Calculated properties

Within r2SCAN+U shifted to the HSE06 gap, Co(SO4)F (#2) is found to have a long-wavelength refractive index of 1.90, an electronic part of the relative permittivity (εel) of 3.61, a real part of the complex refractive index at 589 nm of 2.05, a long-wavelength refractive-index anisotropy of 0.144, a birefringence Δn at 589 nm of 0.223 and an optical absorption edge at 1 μm⁻¹ (direct transitions only) of 2.87 eV.
AgZrO(PO4) (C2/c) was studied in r2SCAN meta-GGA, where its C11 equals 101 GPa, its C12 equals 80.0 GPa, its C13 equals 46.5 GPa, its C22 equals 258 GPa, its C23 equals 98.2 GPa and its C33 equals 165 GPa.
Ba3CaIr2O9 (#164) was studied in r2SCAN meta-GGA, where its avg. Bader vol. (Ba) equals 22.0 Å^3, its avg. Bader vol. (Ca) equals 10.5 Å^3, its avg. Bader vol. (Ir) equals 11.1 Å^3 and its avg. Bader vol. (O) equals 12.4 Å^3.
Within r2SCAN meta-GGA, CaY15O24 (C2) is found to have an E_form of -3.76 eV/atom.